CoCp2 adsorbed on Co/Si-terminated CoSi(100) precovered with 5.1 CH3 per nm², 1.56 nm² cell by rev-vdW-DF2 → shortest bond from adsorbate C to surface Co 2.05 Å, shortest bond from adsorbate H to surface Co 1.67 Å, longest Co-C bond length within the adsorbate 2.19 Å, longest C-C bond length within the adsorbate 1.45 Å, C-H bond length within the adsorbate 1.17 Å